Calculated properties

[G0W0@ωB97X-D3(BJ)//ωB97X-D3(BJ)] gaseous B(OH)3, name: trihydroxyborane (remark: not checked against measurements): binding energy of the occupied level numbered 6 from the HOMO, degenerate sets counted once = 31.9 eV, binding energy of the occupied level numbered 7 from the HOMO, degenerate sets counted once = 33.1 eV
[G0W0@ωB97X-D3(BJ)//ωB97X-D3(BJ)] gaseous PH2Cl, name: chlorophosphine (remark: not checked against measurements): binding energy of the occupied level numbered 6 from the HOMO, degenerate sets counted once = 20.7 eV, binding energy of the occupied level numbered 7 from the HOMO, degenerate sets counted once = 26.0 eV